Q: What does PET-OMAD-S (machine-learned potential) give for Ni2NH (No. 115)?
A: The minimum optical phonon frequency ω_min at the Γ point (imaginary modes negative) is 157.3 cm^-1.